With r2SCAN+D4, we obtain for NbSiSeBr$_7$ (#5) (spin polarisation off) a calculated density of 3.98 g/cm³.
With r2SCAN, we obtain for MnAs$_8$Te (#7) a calculated density of 5.06 g/cm³ and a cohesive energy per atom of 2.92 eV atom⁻¹.
Calculations on Na$_2$NiAs$_2$ (#63) with r2SCAN yield a calculated density of 3.83 g/cm³, a formation energy with respect to competing phases of 6 meV/atom and a cohesive energy per atom of 2.97 eV atom⁻¹.
Calculations on Ca3BN3 (P4/mmm) with r2SCAN yield a calculated density of 2.82 g/cm³ and a cohesive energy per atom of 5.10 eV atom⁻¹.
Calculations on CrTaSiO$_6$ (#102) with r2SCAN+U yield a calculated density of 6.74 g/cm³.
With PBE, we obtain for RbCuZrS3 (Cmcm) a calculated density of 4.01 g/cm³, a formation energy with respect to competing phases of -98 meV/atom and a cohesive energy per atom of 4.57 eV atom⁻¹.
With PBE, we obtain for TiRe2 (I4/mmm) a calculated density of 15.42 g/cm³, a formation energy with respect to competing phases of -30 meV/atom, a cohesive energy per atom of 7.32 eV atom⁻¹ and an electronic DOS g(E$_F$) of 0.54 per eV per atom.
With r2SCAN, we obtain for 211 MAX phase Ta$_2$AlC (spin polarisation off) a calculated density of 11.67 g/cm³, a cohesive energy per atom of 7.37 eV atom⁻¹ and an electronic DOS g(E$_F$) of 0.31 per eV per atom. In experiments on Ta2AlC (P63/mmc), the density is 11.46 g/cm³.
With r2SCAN+D3, we obtain for rock-salt EuTe (Fm-3m) a calculated density of 6.73 g/cm³, a formation energy with respect to competing phases of -514 meV/atom and an electronic DOS g(E$_F$) of 0.18 per eV per atom. Experiment gives it a density of 6.48 g/cm³.
Calculations on CsRbCuP (Ama2) with r2SCAN yield a calculated density of 4.15 g/cm³, a formation energy with respect to competing phases of 8 meV/atom and a cohesive energy per atom of 2.56 eV atom⁻¹.
With r2SCAN+U, we obtain for MnVO$_3$ (#2) a calculated density of 4.82 g/cm³.
With r2SCAN+D4, we obtain for α-titanium nitride bromide (#59) a calculated density of 4.25 g/cm³.
Calculations on KZnBi$_2$ (#139) with r2SCAN+rVV10 yield a calculated density of 6.69 g/cm³, a formation energy with respect to competing phases of 59 meV/atom, a cohesive energy per atom of 2.14 eV atom⁻¹ and an electronic DOS g(E$_F$) of 0.31 per eV per atom.
Calculations on RbBa$_2$F$_5$ (#15) with r2SCAN yield a calculated density of 4.14 g/cm³, a formation energy with respect to competing phases of 73 meV/atom and a cohesive energy per atom of 4.93 eV atom⁻¹.
Calculations on α-lithium metagallate with PBE yield a calculated density of 4.92 g/cm³, a formation energy with respect to competing phases of 71 meV/atom and a cohesive energy per atom of 4.57 eV atom⁻¹. As measured, LiGaO2 (orthorhombic, point group mm2, Pna21) has a density of 4.187 g/cm³ (single crystal).
With r2SCAN+rVV10, we obtain for K$_2$HgSe$_2$ (#139) a calculated density of 3.95 g/cm³, a formation energy with respect to competing phases of 19 meV/atom and a cohesive energy per atom of 2.57 eV atom⁻¹.